Computed values

RuNbK₂O₆ in Fm-3m, cubic, neutral O vacancy (VO), cell size N_atoms = 30 by rMS-RPBEl → density of states within about 0.4 eV of the Fermi level 0.451 states/eV per atom
Ni₅Co₃ in Pmm2, orthorhombic, neutral Co on the Ni site (CoNi) (site 4 of 5), supercell of 32 atoms, under cobalt-rich conditions by DFT-LDA (remark: doubtful: it includes the strain energy of another functional's geometry) → formation energy 0.01 eV
LiKSO₄ in P6₃, hexagonal, neutral Li vacancy (VLi), cell size N_atoms = 42 by r2SCAN meta-GGA → mean outward shift of the defect site's first shell of neighbours 0.155 Å, largest shift of a host atom 0.220 Å
La2Rh3PtP4 in C222 by r²SCAN+SOC → density of states within about 0.4 eV of the Fermi level 0.497 states/eV per atom
PdNb₂Si₂ in P4/mbm, tetragonal, (101) surface plane, 12.7 Å thick film by r2SCAN meta-GGA → surface energy 2.38 J/m²
CdAuCs₂O in P2₁/m, monoclinic, (010) surface plane, 7.3 Å thick film by r2SCAN meta-GGA → work function 2.45 eV
MoW₃Se₄Te₄ in Pm, monoclinic by r²SCAN+D3(BJ) → formation energy -0.34 eV per atom
MnNiSe2O8 in P-3m1, neutral Se vacancy, 36-atom cell by HSE06 hybrid DFT (remark: not the ground state; doubtful) → theoretical widest gap near the Fermi level 2.253 eV, theoretical gap between filled and empty levels 2.253 eV, net spin moment of the cell 15 μB, largest spin moment on one atom 3.894 μB
Pd5Ag2Te in I4mm, neutral Ag-on-Pd antisite (12-fold site), 32-atom cell by r2SCAN meta-GGA → mean outward shift of the defect site's first shell of neighbours 0.020 Å, largest shift of a host atom 0.231 Å
PbGeO₄ in Pnc2, orthorhombic by BLYP+D3(BJ) (remark: doubtful: it relaxed to a cell whose proportions differ from the given one's by over 8%) → volume 12.0 Å³ per atom
LaIrPtGa2 in Cmme, Cu substituting for Pt, 1 in 6 by HSE06 hybrid DFT (remark: doubtful: it includes the strain energy of another functional's geometry) → substitution energy 1.88 eV
HfZr3Pd2 in P4mm, Pt substituting for Pd (next to 8 Zr), 1 in 8 by TM → density of states within about 0.4 eV of the Fermi level 0.705 states/eV per atom